DFT results

We ran r2SCAN on interstitial C at the coincidence interface of Si-terminated CoSi2(111) with N-terminated wurtzite AlN(000-1) (1.10 nm² of interface per solute atom, surface cell ratio 9:13, relative rotation 13.9°, residual AlN strain 0.7% / 0.7%) (remark: not checked against measurements; an idealized interface, with no sites tried inside the AlN; it's nearly two separate defects in one place; on the faces it's nearly two separate defects; the conductor would break within itself first) and found that its free-surface segregation energy from its most stable form, which pushes one Co off its site into an interstice, in bulk CoSi2 (negative if bound) (solute on the CoSi2 fracture surface) is -1.29 eV.